Simulation summary

Compound & Space group & System & Method & Remark & Substitution energy [eV] \\
\hline
K1 P3 Zn4 & R$\bar{3}$m, rhombohedral & Cu dopant on a Zn site (4-fold site), 1 in 16 & DFT-r2SCAN & - & 0.54 \\
Os1 Ru1 Si1 Ti1 & F$\bar{4}$3m, cubic & Ga dopant on a Si site, 1 in 8 & DFT-PBEsol & - & 0.91 \\
cubic SrTiO$_{3}$ & - & W dopant on a Ti site, 1 in 8 & TM & - & 3.97 \\
Cr1 Ga1 Pd6 & P4/mmm, tetragonal & Pt dopant on a Pd site (next to 4 Cr and 8 Pd), 1 in 24 & DFT-PBEsol & - & -0.28 \\
SnSiO4 & Cmmm & Br substituting for O (3-fold site), 1 in 16 & DFT-HSE06 & - & 6.44 \\
MAX-phase Ti$_{2}$GaC & - & Ta dopant on a Ti site, 1 in 16 & DFT-r2SCAN & - & 0.23 \\
Ca2RhPt3Si4 & C222 & Sc substituting for Ca, 1 in 6 & SevenNet-l3i5 (machine-learned potential) & - & -0.09 \\
Mo1 S6 W2 & P1, triclinic & N dopant on a S site (site 5 of 6), 1 in 24 & MACE-MPA-0 (machine-learned potential) & doubtful: it includes the strain energy of another functional's geometry & 2.19 \\
Al2 N8 Sn3 Zn3 & P$\bar{4}$, tetragonal & Ga dopant on an Al site (site 2 of 2), 1 in 4 & DFT-HSE06 & doubtful: it includes the strain energy of another functional's geometry & 1.89 \\
HfTa3C3 & R3m & W substituting for Ta (site 3 of 3), 1 in 12 & BLYP & doubtful: it includes the strain energy of another functional's geometry & 0.62 \\
A15 Mo$_{3}$Si & Pm$\bar{3}$n, cubic & In dopant on a Si site, 1 in 8 & r2SCAN+D3(BJ)-ATM & - & 2.07 \\
Co1 Ni1 & I4$_{1}$/amd, tetragonal & Pt dopant on a Co site, 1 in 16 & SevenNet-0 (machine-learned potential) & - & -0.26 \\
C1 Hf2 N3 Ti2 & P4/mmm, tetragonal & B dopant on a C site, 1 in 4 & SCAN & doubtful: it includes the strain energy of another functional's geometry & 0.71 \\
O4 Si1 Zn2 & I$\bar{4}$2d, tetragonal & As dopant on a Zn site, 1 in 8 & DFT-HSE06 & doubtful: it includes the strain energy of another functional's geometry & 4.33 \\
Cu4 Ni4 Sr3 & I$\bar{4}$2m, tetragonal & Au dopant on a Cu site, 1 in 12 & DFT-r2SCAN & - & -1.06 \\
Mo1 V4 Zr1 & F$\bar{4}$3m, cubic & Ta dopant on a vanadium site, 1 in 16 & optB86b-vdW & doubtful: it includes the strain energy of another functional's geometry & 0.32 \\
fluorite-type PtAl$_{2}$ & Fm$\bar{3}$m, cubic & Cd dopant on a Pt site, 1 in 16 & PET-MAD-S 1.6 (machine-learned potential) & - & 3.42 \\
La2AgAl7 & P-4m2 & Sn substituting for Al (site 2 of 5), 1 in 28 & r2SCAN+D3(BJ)-ATM+SOC & doubtful: it includes the strain energy of another functional's geometry & 0.51 \\
C1 Ge11 & C2, monoclinic & Al dopant on a Ge site (site 6 of 6), 1 in 22 & N12 & doubtful: it includes the strain energy of another functional's geometry & 0.03 \\
B1 Pd2 Pt6 & Fm$\bar{3}$m, cubic & Al dopant on a Pt site, 1 in 24 & PET-MAD-S 1.6 (machine-learned potential) & - & -1.96 \\
Al1 Ga5 N6 & Pmm2, orthorhombic & Ge dopant on a Ga site (site 1 of 3), 1 in 20 & DFT-r2SCAN & - & 2.46 \\
Cu4 Sc3 Sn2 & P31m, trigonal & Pt dopant on a Cu site (9-fold site), 1 in 12 & DFT-PBEsol & - & -1.27 \\
Al2 Ti1 & P6$_{3}$/mmc, hexagonal & vanadium dopant on a Ti site, 1 in 12 & PET-OMat-S (machine-learned potential) & - & 0.94 \\
Ge7 S3 Se1 Te3 & P1, triclinic & Sn dopant on a Ge site (site 3 of 7), 1 in 14 & WC & doubtful: it includes the strain energy of another functional's geometry & 0.08 \\
orthorhombic SrSnO$_{3}$ & Pnma, orthorhombic & Y dopant on a Sr site, 1 in 8 & DFT-HSE06 & doubtful: it includes the strain energy of another functional's geometry & -0.38 \\
C1 Nb2 & P$\bar{3}$m1, trigonal & O dopant on a C site, 1 in 9 & DFT-PBEsol & - & -2.09 \\
L12 Fe$_{3}$Ga & - & Bi dopant on a Ga site, 1 in 8 & DFT-PBEsol & - & 2.40 \\
C5 Ta3 Ti1 V1 & R3m, rhombohedral & Zr dopant on a Ta site (site 3 of 3), 1 in 12 & DFT-PBEsol & doubtful: the cells may differ in a second way, such as a distortion that only some of them made, so their differences needn't come from the stated change & -0.41 \\
Ru1 Ta3 & Pm$\bar{3}$n, cubic & Mn dopant on a Ru site, 1 in 8 & DFT-PBEsol & - & 0.88 \\
In3Ga4PAs6 & Cm & Zn substituting for Ga (site 3 of 4), 1 in 12 & PET-MAD-S 1.6 (machine-learned potential) & - & 0.51 \\
In7 Te10 & R32, rhombohedral & Cu dopant on an In site (site 3 of 3), 1 in 14 & DFT-PBEsol & - & 0.82 \\
Sb1 Sc5 Se4 & C2/m, monoclinic & Te dopant on a Se site (site 1 of 2), 1 in 12 & OFR2 & doubtful: it includes the strain energy of another functional's geometry & 0.98 \\